First-principles data

At the vdW-DF-cx level, Ca₁₈ScGa₁₇Se₁₈S₂₇ in No. 156 shows a calculated bandgap energy of 0.89 eV.